Calculated properties

SiO₂ layer on the 4H-SiC(112̄0) surface, C atom (bonded to 3 Si at 1.79 to 1.81 Å; 0.0 Å from the defect's centre; 0.8 Å into the 4H-SiC from the interface) at a C dangling bond (backed by three Si) (charge -1; 0.8 Å into the 4H-SiC from the interface) in a stack
functional: PBEsol ΔSCF on HSE06 geometries
remark: atoms' shifts narrowly missed their lab check; one small model of the interface
core-level C 1s binding-energy shift (relative to the mean line inside the 4H-SiC without the defect): -1.86 eV
initial-state part of the C 1s shift (relative to the mean line inside the 4H-SiC without the defect): -1.85 eV
final-state (screening) part of the C 1s shift (relative to the mean line inside the 4H-SiC without the defect): -0.01 eV

SiC (space group F-43m), in tension along [111], other stresses relaxed
functional: HSE06 on r²SCAN geometries
remark: on a coarse k-mesh that may miss the band edges
band gap (at r2SCAN's highest stress): 2.31 eV